DFT results

SiH2(NEt2)2 adsorbed on bare bixbyite In2O3(111), coverage 0.56 per nm², reacted: split into SiC8H21N2 (on O) and H (on O), 1 Si-H bond opened / RPBE-D3//r2SCAN+rVV10 (remark: not checked against measurements; electrons probably enter the slab's conduction band, so it's sensitive to the cell and method; other products may be lower) / reactive adsorption energy from the gas (negative if exothermic): -2.55 eV
Cl₂ + bare rutile SnO₂(110) system, coverage 0.78 per nm², reacted: split into Cl (on O) and Cl (on Sn), 1 Cl-Cl bond opened / rev-vdW-DF2//r2SCAN+rVV10 (remark: not checked against measurements; depends on the slab's thickness; other products may be lower) / reactive adsorption energy from the gas (negative if exothermic): -1.10 eV
MgCp2 adsorbed on bare Ti (0001), coverage 0.84 per nm², reacted: split into MgC10H6 (on Ti) and 4 × H (on Ti), 4 C-H bonds opened / r2SCAN+rVV10 (remark: this method missed its lab check; the slab's magnetism is unchecked; the slab's magnetism is probably much exaggerated; other products may be lower) / reactive adsorption energy from the gas (negative if exothermic): -7.83 eV
GaMe3 adsorbed on bare Ge(111), with adatoms and rest atoms (2×2), coverage 0.60 per nm², reacted: split into GaC2H6 (on Ge) and CH3 (on Ge), 1 Ga-C bond opened / rev-vdW-DF2//r2SCAN+rVV10 (remark: the same calculation in r2SCAN+rVV10 missed its lab check; other products may be lower) / reactive adsorption energy from the gas (negative if exothermic): -1.41 eV
ClF3 adsorbed on bare GaAs(110), coverage 0.74 per nm², reacted: split into Cl (on As), F (on As) and 2 × F (on Ga), 3 Cl-F bonds opened / RPBE-D3//r2SCAN+rVV10 (remark: the same calculation in r2SCAN+rVV10 missed its lab check) / reactive adsorption energy from the gas (negative if exothermic): -7.93 eV
clean GaN(101̄0) with adsorbed ClF₃, coverage 1.01 per nm², reacted: split into Cl (on N) and 3 × F (on Ga), 3 Cl-F bonds opened / ωB97M-V//r2SCAN+rVV10 (remark: not checked against measurements) / reactive adsorption energy from the gas (negative if exothermic): -8.59 eV
RuCp2 adsorbed on bare Rh(111), coverage 1.01 per nm², reacted: split into RuC5H5 (on Rh) and C5H5 (on Rh), 5 Ru-C bonds opened / r2SCAN+rVV10 (remark: this method missed its lab check; other products may be lower) / reactive adsorption energy from the gas (negative if exothermic): -3.13 eV
SiH2(NEt2)2 adsorbed on bare β-Ga2O3(010), coverage 0.49 per nm², reacted: split into SiC8H21N2 (on Ga and O) and H (on Ga), 1 Si-H bond opened / RPBE-D3//r2SCAN+rVV10 (remark: not checked against measurements; the surface is metastable, as it has a lower form; other products may be lower) / reactive adsorption energy from the gas (negative if exothermic): -3.21 eV
Cl2 adsorbed on Si0.5Ge0.5(100), with OH on each dimer's Si and H on its Ge, on alternate sides of the row, coverage 0.82 per nm², reacted: split into Cl (on Ge) and Cl (on Si), 1 Cl-Cl bond opened / rev-vdW-DF2//r2SCAN+rVV10 (remark: not checked against measurements; one random arrangement of the alloy; other products may be lower) / reactive adsorption energy from the gas (negative if exothermic): -3.48 eV
SiHCl₃ on hydroxylated h-La₂O₃(0001) (10.0 OH/nm²), coverage 0.83 per nm², reacted: split into SiHCl2 (on O) and Cl (on La), 1 Si-Cl bond opened / HSE06-D3//r2SCAN+rVV10 (remark: not checked against measurements; one of several forms of this termination; the surface is metastable, as it has a lower form; other products may be lower) / reactive adsorption energy from the gas (negative if exothermic): -3.12 eV
TaCl5 adsorbed on bare AlN(10-10), coverage 1.08 per nm², reacted: split into TaCl4 (on Al and N) and Cl (on Al), 1 Ta-Cl bond opened / rev-vdW-DF2//r2SCAN+rVV10 (remark: not checked against measurements; other products may be lower) / reactive adsorption energy from the gas (negative if exothermic): -5.42 eV
SiH₂Cl₂ on an a-Ta₂O₅ surface with an OH density of 4.7 nm⁻², coverage 0.79 per nm², reacted: split into SiH2Cl (on O) and Cl (on Ta), 1 Si-Cl bond opened / rev-vdW-DF2//r2SCAN+rVV10 (remark: not checked against measurements; one small patch, and a learned potential made the glass; the surface is metastable, as it has a lower form; other products may be lower) / reactive adsorption energy from the gas (negative if exothermic): -1.67 eV
W(NtBu)2(NMe2)2 adsorbed on bare rutile TiO2(110), coverage 0.65 per nm², reacted: split into WC10H24N3 (on O and Ti) and C2H6N (on Ti), 1 W-N bond opened / r2SCAN+rVV10 (remark: not checked against measurements; depends on the slab's thickness; other products may be lower) / reactive adsorption energy from the gas (negative if exothermic): -2.78 eV
CO on InP(100)(2×2) terminated by P dimers carrying one H per dimer, coverage 0.72 per nm², reacted: its C on 2 P, inserted into a surface bond, and in the surface 1 P-P bond opened / r2SCAN+rVV10 (remark: not checked against measurements; other products may be lower) / reactive adsorption energy from the gas (negative if exothermic): -0.39 eV
SiH2I2 adsorbed on hydroxylated wurtzite ZnO(0001), with 5.6 bridging OH per nm², coverage 0.92 per nm², reacted: split into SiH2 (on O) and 2 × I (on Zn), 2 I-Si bonds opened / ωB97M-V//r2SCAN+rVV10 (remark: not checked against measurements; the slab has an unscreened polarization field; other products may be lower) / reactive adsorption energy from the gas (negative if exothermic): -5.56 eV
acetylacetone (enol) adsorbed on bare tetragonal SrTiO3(001), TiO2-ended, coverage 0.83 per nm², reacted: split into C5H7O2 (on Ti) and H (on O), 1 O-H bond opened / rev-vdW-DF2//r2SCAN+rVV10 (remark: the real surface's reconstruction is left out; other products may be lower) / reactive adsorption energy from the gas (negative if exothermic): -2.09 eV
MoF₆ on aminated monoclinic HfO₂(001) bearing 3.8 nm⁻² bridging NH₂ and 3.8 nm⁻² bridging OH, coverage 0.95 per nm², reacted: split into MoF5 (on O) and F (on Hf), 1 Mo-F bond opened / r2SCAN+rVV10 (remark: not checked against measurements; the surface is metastable, as it has a lower form; other products may be lower) / reactive adsorption energy from the gas (negative if exothermic): -2.68 eV
InMe3 adsorbed on bare diamond(100), with symmetric dimers (2×1), coverage 0.99 per nm², reacted: split into InCH3 (on C) and 2 × CH3 (on C), 2 In-C bonds opened / rev-vdW-DF2//r2SCAN+rVV10 (remark: the same calculation in r2SCAN+rVV10 missed its lab check) / reactive adsorption energy from the gas (negative if exothermic): -5.74 eV
clean monoclinic ZrO₂(001) substrate after BCl₃ adsorption, coverage 0.93 per nm², reacted: split into BCl2 (on O and Zr) and Cl (on Zr), 1 B-Cl bond opened / ωB97M-V//r2SCAN+rVV10 (remark: not checked against measurements; the surface is metastable, as it has a lower form; other products may be lower) / reactive adsorption energy from the gas (negative if exothermic): -4.80 eV